LiYRh$_4$ intermetallic in #216 was studied in r2SCAN with the coupling to phonons, where its Sommerfeld coefficient γ in r2SCAN equals 43.79 mJ/(mol K²). rhenium osmium silicide (Re$_2$OsSi$_2$) in #139 was studied in r2SCAN with the coupling to phonons, where its Sommerfeld coefficient γ in r2SCAN equals 4.89 mJ/(mol K²). Within r2SCAN with the coupling to phonons, C49 hafnium disilicide in #63 is found to have a Sommerfeld coefficient γ in r2SCAN of 1.90 mJ/(mol K²). Within r2SCAN with the coupling to phonons, LiSn2Se3 in Cmcm is found to have a Sommerfeld coefficient γ in r2SCAN of 9.57 mJ/(mol K²). lithium palladium hydride (Li$_2$Pd$_3$H$_3$) in #139 was studied in r2SCAN with the coupling to phonons, where its Sommerfeld coefficient γ in r2SCAN equals 3.04 mJ/(mol K²). ZrBeSi in P63/mmc was studied in r2SCAN with the coupling to phonons, where its Sommerfeld coefficient γ in r2SCAN equals 0.97 mJ/(mol K²). CaPt3As in I4mm was studied in r2SCAN with the coupling to phonons, where its Sommerfeld coefficient γ in r2SCAN equals 9.71 mJ/(mol K²). Li2PtH3 in Immm was studied in r2SCAN with the coupling to phonons, where its Sommerfeld coefficient γ in r2SCAN equals 1.50 mJ/(mol K²). BaCd2 in Imma was studied in r2SCAN with the coupling to phonons, where its Sommerfeld coefficient γ in r2SCAN equals 6.11 mJ/(mol K²). Within r2SCAN with the coupling to phonons, La2Pd2Pb in P4/mbm is found to have a Sommerfeld coefficient γ in r2SCAN of 8.47 mJ/(mol K²). Within r2SCAN with the coupling to phonons, sodium calcium beryllium silicide (NaCa$_4$Be$_5$Si$_5$) in #187 is found to have a Sommerfeld coefficient γ in r2SCAN of 10.02 mJ/(mol K²). yttrium platinum silicide (YPtSi$_3$) in #107 was studied in r2SCAN with the coupling to phonons, where its Sommerfeld coefficient γ in r2SCAN equals 6.10 mJ/(mol K²).